Compound  Case  Method  Remark  Result
surface reaction C2(ad) → 2 C(ad) on the (Al,Sc)-terminated Al₃Sc(111) slab  -  rev-vdW-DF2  not checked against measurements; the surface itself rearranges; an adsorbed atom has sunk below the surface  reaction energy (each species adsorbed separately) -0.54 eV
the reaction TiNI* → TiN* + I* on N/Ti-terminated TiN(100)  -  r2SCAN+rVV10//rev-vdW-DF2  this method puts whole depositions too far uphill  reaction energy (each species adsorbed separately) 1.12 eV
amorphous phase of HfSiO₄  reaction Si-O + H2O → Si-OH + H-O of one molecule with one Si-O bond, at one 1.59 Å bond picked for a low transition state, with the attacked Si bonded to 4 O, and the leaving O to 1 Si and 1 Hf at an angle of 117° to the bond  r2SCAN+rVV10  this method missed its lab check on reaction energies; a learned potential made the glass; other bonds change too; the search is unsure in glasses with a metal; the attacked bond doesn't fully break  reaction energy (from the free gas and the empty glass, negative if favourable) -0.48 eV
amorphous SiO2 of low density  reaction Si-O + HF → Si-F + H-O of one molecule with one Si-O bond, at one 1.61 Å bond picked as typical, with the attacked Si bonded to 4 O, and the leaving O to 2 Si at an angle of 146° to the bond  rev-vdW-DF2 on r2SCAN+rVV10 geometries  the same calculation in r2SCAN+rVV10 missed its lab check on reaction energies; the glass is a bond-switching model; the attacked bond doesn't fully break  reaction energy (from the free gas and the empty glass, negative if favourable) 0.34 eV
O₂* → 2 O* on Cp-precovered Rh(111) (1.3 Cp/nm²)  1.57 nm² cell  RPBE//rev-vdW-DF2  not checked against measurements  reaction energy (each species adsorbed separately) -2.42 eV
amorphous HfO₂ surface bearing 6.7 OH groups per nm²  reaction [CH3S]* + Hf(NMe2)4 → NMe2* + [CH3S]Hf(NMe2)3 (Hf(NMe2)4 = tetrakis(dimethylamido)hafnium) at a full inhibitor layer of methanethiol (bound by MeSH + OH* → CH3S* + H2O; 3.3 per nm²), 1.19 nm² cell  HSE06-D3(BJ)//r2SCAN+rVV10  not checked against measurements; one patch of a glass that a learned potential made; the separated products may be too high  reaction energy (from the separated reactants to the separated products) -0.03 eV
SiF₂I_ad → SiFI_ad + F_ad on TiSi₂(021) (C49 phase, Si termination, axes b > c > a)  -  optB88-vdW//rev-vdW-DF2  not checked against measurements; a pose with a barely broken bond is lower  reaction energy (each species adsorbed separately) -0.01 eV
reaction MoH(EtCp)* → MoH* + (EtCp)* on Mo(110)  -  RPBE//rev-vdW-DF2  this method puts whole depositions too far uphill  reaction energy (each species adsorbed separately) -0.11 eV
reaction Mo(cyclo[CCHCHCHCHCH])* → Mo* + cyclo[CCHCHCHCHCH]* on Si-terminated tetragonal MoSi2(112)  -  optB88-vdW//rev-vdW-DF2  this method puts whole depositions too far uphill  reaction energy (each species adsorbed separately) 1.35 eV
CH₂C(CH)OH* → CHC(CH)OH* + H* on Ni(111)  -  r2SCAN+rVV10//rev-vdW-DF2  not checked against measurements  reaction energy (each species adsorbed separately) -0.09 eV
CH₂CH(a) → CH₂(a) + CH(a), RhAl(110), Al/Rh termination  -  optB88-vdW//rev-vdW-DF2  not checked against measurements  reaction energy (each species adsorbed separately) 0.99 eV
elementary step NH₃(ads) + I(ads) → NH₂(ads) + HI(ads) on the Al-terminated (110) surface of Al₃Ta  -  r2SCAN+rVV10//rev-vdW-DF2  not checked against measurements  reaction energy (each species adsorbed separately) 1.21 eV
bare (110) face of tungsten  reaction MoF6 → MoF5* + F* at a full inhibitor layer of 3-hexyne (bound by hexyne → C6H9* + ½ H2; 3.4 per nm²), less one molecule per cell,, 1.48 nm² cell  r2SCAN+rVV10  not checked against measurements  reaction energy (from the separated reactants to the adsorbed products) -4.86 eV
the reaction CH3CO* → CH3C* + O* on Ru(10-11)  -  optB88-vdW//rev-vdW-DF2  not checked against measurements  reaction energy (each species adsorbed separately) -1.10 eV
AlI₂(ads) → AlI(ads) + I(ads) on Al-terminated θ-phase CuAl₂(001)  -  rev-vdW-DF2  this method puts whole depositions too far uphill  reaction energy (each species adsorbed separately) 0.15 eV
surface reaction MoNF₃(ads) → MoF₃(ads) + N(ads) on the Mo/N termination of β-Mo₂N(001)  -  optB88-vdW//rev-vdW-DF2  this method puts whole depositions too far uphill  reaction energy (each species adsorbed separately) 0.55 eV
HCOO* → HCO* + O* on Cu(111)  -  r2SCAN+rVV10//rev-vdW-DF2  not checked against measurements  reaction energy (each species adsorbed separately) 1.69 eV
clean vicinal Si(001)-2×1 with rebonded SB steps  reaction AsH3(g) → AsH2* + H* (dissociative adsorption) at two neighbouring rebonded atoms at a step's foot (bare Si and bare Si), 4.73 nm² cell  RPBE//r2SCAN+rVV10  not checked against measurements; a structure isn't fully relaxed; its electronic state is in doubt; the steps were kept buckled, though a level form with spins is lower in some methods  reaction energy (from the separated reactants to the product) -1.99 eV
elementary step N(CH₃)₂* + * → CH₃NCH₂* + H* on NiSi₂(111) with Si termination  -  optB88-vdW//rev-vdW-DF2  not checked against measurements  reaction energy (each species adsorbed separately) 0.56 eV
Al(Me-amd)(CH₃)₂* → Al(CH₃)₂* + Me-amd* on Al/Ir-terminated IrAl(110)  Me-amd: N,N'-dimethylacetamidinate  r2SCAN+rVV10//rev-vdW-DF2  this method puts whole depositions too far uphill  reaction energy (each species adsorbed separately) -0.22 eV
amorphous Si3N4 with 4.3 NH2 and 4.3 NH per nm²  reaction [C5H7O2]* + RuCpEt(CO)2 → [C5H7O2]Ru(C5H5)Et(CO)* + CO (RuCpEt(CO)2 = dicarbonyl(cyclopentadienyl)(ethyl)ruthenium) at a full inhibitor layer of acetylacetone (enol) (bound by Hacac + NH2* → C5H7O2* + NH3; 3.4 per nm²), 1.16 nm² cell  r2SCAN+rVV10  not checked against measurements; its edge-sharing tetrahedra may be unusually reactive; one patch of a glass that a learned potential made; the slab has a lower form  reaction energy (from the separated reactants to the adsorbed products) 1.22 eV; reaction energy (from the separated reactants to the separated products) 1.23 eV
HCHO* → CH₂* + O* on Ir(211)  -  r2SCAN+rVV10//rev-vdW-DF2  not checked against measurements  reaction energy (each species adsorbed separately) -0.74 eV
bare (111) face of platinum  reaction Mo(cht)(CO)3 → C10H7MoO3* + H* (by C-H scission; Mo(cht)(CO)3 = tricarbonyl(cycloheptatriene)molybdenum), 1.07 nm² cell  rev-vdW-DF2//r2SCAN+rVV10  not checked against measurements; its electronic state is in doubt  reaction energy (from the separated reactants to the adsorbed products) -2.98 eV
H abstraction from adsorbed cyclo[CH₂CH₂CH₂CH₂CH₂CH] giving adsorbed cyclo[CH₂CH₂CH₂CH₂CHCH] and adsorbed H on Ru/Si-terminated CsCl-type RuSi(110)  -  rev-vdW-DF2  not checked against measurements  reaction energy (each species adsorbed separately) 0.07 eV
amorphous Al2O3 with 7.2 OH per nm²  reaction O-H* + SiH4 → O-SiH3* + H2, 1.11 nm² cell  optB88-vdW//r2SCAN+rVV10  not checked against measurements; one patch of a glass that a learned potential made; other bonds change too; the slab has a lower form  reaction energy (from the separated reactants to the adsorbed products) -0.79 eV; reaction energy (from the separated reactants to the separated products) -0.66 eV; desorption energy of the gaseous product 0.14 eV
the reaction CHNH* → HCN* + H* on Si-terminated NbSi2(10-12)  -  rev-vdW-DF2  not checked against measurements  reaction energy (each species adsorbed separately) -0.29 eV
the reaction SiHCH3* → SiCH3* + H* on Si-terminated Mo3Si(110)  -  RPBE//rev-vdW-DF2  not checked against measurements  reaction energy (each species adsorbed separately) 0.30 eV
the reaction SiFI3* → SiI3* + F* on Si-terminated IrSi(011) (axes b < a < c)  -  r2SCAN+rVV10//rev-vdW-DF2  not checked against measurements  reaction energy (each species adsorbed separately) -1.94 eV
reaction TiBr* + H* → Ti* + HBr* on Al-terminated γ-TiAl(110)  -  RPBE//rev-vdW-DF2  this method puts whole depositions too far uphill  reaction energy (each species adsorbed separately) 2.43 eV
C6* chain scission to 2 CCC* over Al-terminated RuAl(100)  chain-C6: a chain of bare carbon atoms  optB88-vdW//rev-vdW-DF2  not checked against measurements  reaction energy (each species adsorbed separately) 1.27 eV
the reaction SiICH3* → SiCH3* + I* on Si-terminated tetragonal WSi2(112)  -  RPBE//rev-vdW-DF2  not checked against measurements  reaction energy (each species adsorbed separately) -0.42 eV
the reaction CH3CH2CH2CH* → CH3CH2CH2C* + H* on Co(0001)  -  RPBE//rev-vdW-DF2  not checked against measurements  reaction energy (each species adsorbed separately) -0.49 eV